crystal; space group; functional; remark; mixing energy relative to ZnTe and MgTe in the P63mc structure [meV atom⁻¹]
Mg5ZnTe6; P31m; r2SCANh; doubtful: it includes the strain energy of another functional's geometry; 6.832